Within an optimally tuned hybrid (PBE-based), KReO4 [I41/a] is found to have a tuned percentage of short-range HF exchange of 27.8 % and a spread of the WF selected for tuning of 3.01 Å².